First-principles data

B2 AuMg | DFT-HSE06 | density of states within about 0.2 eV of the Fermi energy: 0.247 states/eV per atom | ⟨vF⟩: 15.40 10⁵ m/s